Ba4Nb9HO16 in Cmmm / r²SCAN / energy of formation -2.66 eV/atom